At the RPBE on rescaled r2SCAN geometries level, cleavage through a sheet of interstitial F in the (0001) plane of Ru (space group P63/mmc) (3.95 F per nm² or 1 per 4 primitive cells of the plane, neutral cell, cut between atomic planes 2.13 Å apart) (remark: not checked against measurements) shows a change in relaxed work of separation per F atom (bulk-to-surface segregation energy, negative if embrittling) of -5.96 eV, a relative change in relaxed work of separation with respect to the pure crystal of -75.7 % and a relaxed work of separation W_sep (both surfaces combined) of 1.184 J/m².